Sn2Zn2S2TeSe (space group Pm) | r2SCAN+rVV10 | ⟨d⟩ from the Zn site to its 3 NNs 2.575 Å
ZnSnO3 (space group C2/m) | r2SCAN+rVV10 | ⟨d⟩ from the Zn site to its 3 NNs 1.950 Å